Calculated properties

MACE-MPA-0+D3(BJ) (machine-learned potential) gives tetragonal sodium tetraselenophosphate (Na3PSe4) in P-421c a ΔHf of -0.81 eV/atom. PBE+D3(BJ) gives rhombohedral PbCdTe2 in R3m a ΔHf of -0.14 eV/atom. DFT (PBEsol) predicts that cubic ordered BaZr0.5Ti0.5O3 in Fm-3m has a ΔHf of -3.31 eV/atom. rev-vdW-DF2 predicts that monoclinic ordered W0.5Mo0.5SSe in Pm (remark: doubtful: it includes the strain energy of another functional's geometry) has a ΔHf of -0.80 eV/atom. LAK gives monoclinic Pt6Li3Pd in Pm (remark: doubtful: it includes the strain energy of another functional's geometry) a ΔHf of -0.38 eV/atom. DFT (PBEsol) predicts that NaAsF6 in Fm-3m has a ΔHf of -2.36 eV/atom. DFT (PBE) gives rhombohedral PtCoOSe in R3m a ΔHf of -0.31 eV/atom. DFT (PBE) gives Ca3MgF8 in Pm-3m a ΔHf of -3.74 eV/atom. DFT (PBEsol) predicts that monoclinic Nb3CoNi7 in Cm (remark: doubtful: it includes the strain energy of another functional's geometry) has a ΔHf of -0.28 eV/atom. optB86b-vdW predicts that rhombohedral ordered CdI1.5Cl0.5 in R-3m (remark: doubtful: it includes the strain energy of another functional's geometry) has a ΔHf of -0.97 eV/atom. PET-OMAD-S (machine-learned potential) gives In2Al2AsP2Sb in Pm a ΔHf of -0.24 eV/atom. DFT (PBEsol) predicts that hexagonal WMo6C7 in P-6m2 has a ΔHf of -0.23 eV/atom. MS2 gives monoclinic WMoIrCo4Cu in Pm (remark: doubtful: it includes the strain energy of another functional's geometry) a ΔHf of 0.02 eV/atom. r²SCAN+rVV10 gives rhombohedral Sb2STe2 in R3m a ΔHf of -0.16 eV/atom. PBE+D3(BJ) gives an ultrathin sheet of monoclinic ordered GaTeCl0.5I0.5 in P2/m (1 layer) a ΔHf of -0.59 eV/atom. DFT (PBE) predicts that monoclinic CsSrI2Cl in Pm has a ΔHf of -1.97 eV/atom.